First-principles data

the gas-phase dissociation TiCp(OH)3 → Ti(OH)3 + Cp was studied in ωB97M-V//ωB97X-D3(BJ) (remark: not checked against measurements), where its BDE at 0 K equals 2.78 eV.

the breaking of the Sc-O bond in a cluster model of Sc2O3, ScF2(H2O)-OSc(OH)2(H2O), on reaction with OH⁻ in the aqueous phase (microsolvated by 3 additional H2O, c(etchant) = 1 mol/L, bond hydrolysis) was studied in PBE0-D3(BJ)/SMD//B3LYP-D4 (remark: this method missed its lab check; the change with temperature is unreliable; the metal has fewer neighbors than in many solids, so may react far more easily than its film; the metal may hold too few waters; ωB97M-V's barriers on metals are below measured ones; forms with a further bridge, which can be much lower, were left out), where its log10 of the Eyring rate constant per bond (s⁻¹) at 80 °C and 1 M etchant equals 6.0.

oxygen incorporated interstitially at the coincidence phase boundary between (111)-oriented Al3Sc and Ti-terminated, (111)-oriented TiN (one solute atom per 0.87 nm², with TiN strained -3.4% and -3.4% to fit a 1:4 surface-cell match at 0° rotation) was studied in RPBE (remark: the same calculation in r2SCAN missed its lab check; an idealized interface, with no sites tried inside the TiN; the conductor would break within itself first), where its Rice-Wang change in work of separation per solute atom, solute on the Al3Sc fracture surface (negative if embrittling) equals -1.21 eV.

Within r²SCAN+rVV10, the reaction Ge-S + HF → Ge-F + H-S of one molecule with one Ge-S bond in amorphous GeS2 (at one 2.23 Å bond picked as typical, with the attacked Ge bonded to 4 S, and the leaving S to 2 Ge at an angle of 109° to the bond) (remark: this method missed its lab check on reaction energies; a learned potential made the glass) is found to have a reaction energy relative to the gas-phase molecule and the pristine glass (negative = exothermic) of 0.19 eV.